Simulation summary

At the transition-state theory on r2SCAN+rVV10 level, the reaction O-Zr(NEtMe)3* + NH2 → O-Zr(NEtMe)2(NMeCHMe)* + NH3 (hydrogen abstraction by a radical; following O-H* + Zr(NEtMe)4 → O-Zr(NEtMe)3* + HNEtMe; the grafted Zr is bonded to one O and one OH of the surface) on α-cristobalite SiO2(101) with 4.9 single silanols per nm² (1.63 nm² cell) (remark: not checked against measurements; depends by tenths of an eV on whether the radical is hydrogen-bonded; depends on whether the radical takes a hydrogen bond; the saddle may be that of another motion) shows a decadic logarithm of the rate of passage over the barrier (s⁻¹ per empty site) starting from gas at 1 Torr and 100 °C of 4.9, a decadic logarithm of the rate of passage over the barrier (s⁻¹ per empty site) starting from gas at 1 Torr and 200 °C of 4.6, a decadic logarithm of the rate of passage over the barrier (s⁻¹ per empty site) starting from gas at 1 Torr and 300 °C of 4.5 and a decadic logarithm of the rate of passage over the barrier (s⁻¹ per empty site) starting from gas at 1 Torr and 400 °C of 4.4.

At the transition-state theory on HSE06-D3(BJ)//r2SCAN+rVV10 with a ωB97M-V cluster correction level, the etch step (*Ge)GeCl3 + HCl(g) → *GeH + GeCl4(g) (HCl breaking the last Ge-Ge back bond) on hydrogen-terminated germanium (111) with one Ge-H bond per top-layer atom (cell area 1.25 nm²) (remark: r2SCAN+rVV10 missed its lab check on barriers) shows a log base 10 of the number of barrier crossings per second per open site from the gas at 25 °C and 1 Torr of -36.2, a log base 10 of the number of barrier crossings per second per open site from the gas at 250 °C and 1 Torr of -19.5, a log base 10 of the number of barrier crossings per second per open site from the gas at 600 °C and 1 Torr of -10.5, a log10 of the elementary-step rate constant in s⁻¹ from the adsorbed state at T = 25 °C of -30.8 and a log10 of the elementary-step rate constant in s⁻¹ from the adsorbed state at T = 250 °C of -12.6.